{"formula": "free pair of neutral strontium and cadmium atoms", "case": "lowest electronic state found, relative to the separate atoms", "xc": "scalar-relativistic Hartree-Fock", "remark": "not checked against measurements", "interaction energy (3.5 Å apart) [eV]": 0.294}
{"formula": "amorphous SiOₓ with x = 1.5 (modelled as Si44O66)", "case": "reaction Si-O + H2O → Si-OH + H-O of one molecule with one Si-O bond, at one 1.64 Å bond picked as typical, with the attacked Si bonded to 4 O, and the leaving O to 2 Si at an angle of 124° to the bond", "xc": "PBE0-D3(BJ) on r2SCAN+rVV10 geometries", "remark": "the glass is a bond-switching model; the highest of 2 saddles; a higher saddle may lie on the way", "computed gap of the cell at Γ (at the transition state) [eV]": 4.94}